First-principles data

Q: What does r2SCAN give for BiCu₄SrP₂ in No. 123?
A: The elastic stiffness C11 is 144 GPa, the elastic stiffness C12 is 18.7 GPa, the elastic stiffness C13 is 54.3 GPa, the elastic stiffness C33 is 90.4 GPa, the elastic stiffness C44 is 38.1 GPa and the elastic stiffness C66 is 22.4 GPa.

Task: estimate the r2SCAN result for In₃ZnCa in No. 107.
Answer: elastic stiffness C11 81.4 GPa, elastic stiffness C12 35.2 GPa, elastic stiffness C13 26.4 GPa, elastic stiffness C33 116 GPa, elastic stiffness C44 28.1 GPa and elastic stiffness C66 23.2 GPa

Task: estimate the r²SCAN+rVV10 result for LiRbSe in No. 129.
Answer: elastic stiffness C11 48.9 GPa, elastic stiffness C12 12.2 GPa, elastic stiffness C13 16.9 GPa, elastic stiffness C33 40.6 GPa, elastic stiffness C44 9.9 GPa and elastic stiffness C66 25.8 GPa

Task: estimate the r2SCAN result for Y3Ni in Pnma.
Answer: elastic stiffness C11 91.6 GPa, elastic stiffness C12 34.9 GPa, elastic stiffness C13 34.0 GPa, elastic stiffness C22 69.4 GPa, elastic stiffness C23 43.9 GPa and elastic stiffness C33 80.8 GPa

Q: What does r2SCAN give for Pt2CuGe in Cmcm?
A: The elastic stiffness C44 is 55.2 GPa, the elastic stiffness C55 is 69.0 GPa and the elastic stiffness C66 is 47.5 GPa.

Task: estimate the r²SCAN+rVV10 result for C₁₂H₂₄Br₂FeN₂₄O₆ in No. 2.
Answer: elastic stiffness C24 4.4 GPa, elastic stiffness C25 -1.5 GPa, elastic stiffness C26 14.1 GPa, elastic stiffness C34 -1.2 GPa, elastic stiffness C35 -22.7 GPa and elastic stiffness C36 -3.8 GPa

Q: What does r²SCAN+rVV10 give for RbDyS2 in R-3m?
A: The elastic stiffness C11 is 96.8 GPa, the elastic stiffness C12 is 26.0 GPa, the elastic stiffness C13 is 28.3 GPa, the elastic stiffness C33 is 87.7 GPa, the elastic stiffness C44 is 30.9 GPa and the elastic stiffness C14 is 11.8 GPa.

Task: estimate the r²SCAN+U result for orthorhombic chromium vanadate in No. 63.
Answer: elastic stiffness C11 267 GPa, elastic stiffness C12 92.3 GPa, elastic stiffness C13 79.1 GPa, elastic stiffness C22 151 GPa, elastic stiffness C23 50.0 GPa and elastic stiffness C33 168 GPa

Task: estimate the r2SCAN result for AlTi₃CN in No. 164.
Answer: elastic stiffness C11 366 GPa, elastic stiffness C12 73.9 GPa, elastic stiffness C13 98.5 GPa, elastic stiffness C33 324 GPa, elastic stiffness C44 139 GPa and elastic stiffness C14 2.8 GPa

Task: estimate the r2SCAN result for Sr₂CuO₅C in No. 87.
Answer: elastic stiffness C11 193 GPa, elastic stiffness C12 73.8 GPa, elastic stiffness C13 49.7 GPa, elastic stiffness C33 146 GPa, elastic stiffness C44 27.6 GPa and elastic stiffness C66 56.8 GPa

Task: estimate the r²SCAN+rVV10 result for lutetium thiophosphate in No. 14.
Answer: elastic stiffness C11 32.1 GPa, elastic stiffness C12 14.9 GPa, elastic stiffness C13 25.0 GPa, elastic stiffness C22 72.7 GPa, elastic stiffness C23 8.7 GPa and elastic stiffness C33 56.2 GPa

Task: estimate the r2SCAN result for Au₃Cu₅Pd₃ in No. 8.
Answer: elastic stiffness C44 64.4 GPa, elastic stiffness C55 30.7 GPa, elastic stiffness C66 67.7 GPa, elastic stiffness C15 -11.6 GPa, elastic stiffness C25 1.6 GPa and elastic stiffness C35 8.7 GPa

Q: What does r²SCAN+U give for CoBa₂F₆ in No. 2?
A: The elastic stiffness C44 is 32.7 GPa, the elastic stiffness C55 is 33.1 GPa, the elastic stiffness C66 is 42.5 GPa, the elastic stiffness C14 is 0.2 GPa, the elastic stiffness C15 is 0.5 GPa and the elastic stiffness C16 is -0.2 GPa.

Q: What does r²SCAN+rVV10 give for AgRbSb₂S₄ in No. 15?
A: The elastic stiffness C44 is 11.4 GPa, the elastic stiffness C55 is 12.0 GPa, the elastic stiffness C66 is 16.0 GPa, the elastic stiffness C15 is -6.6 GPa, the elastic stiffness C25 is -4.8 GPa and the elastic stiffness C35 is -2.3 GPa.

Task: estimate the r2SCAN result for Ag₇Mg in No. 225.
Answer: elastic stiffness C11 113 GPa, elastic stiffness C12 86.9 GPa and elastic stiffness C44 43.9 GPa

Q: What does r2SCAN give for HfPtSr₂O₆ in No. 225?
A: The elastic stiffness C11 is 394 GPa, the elastic stiffness C12 is 80.9 GPa and the elastic stiffness C44 is 69.7 GPa.